formula, symmetry, theory, ΔHf [eV/atom]
monoclinic NbMoO₂, #6, r2SCAN, -1.8
monoclinic BiFeInTe₄, #7, r²SCAN+rVV10, -0.2
trigonal AlSnN, #156, r²SCAN+rVV10, -1.0
tetragonal Pt₃CTe, #139, r²SCAN+rVV10, 0.4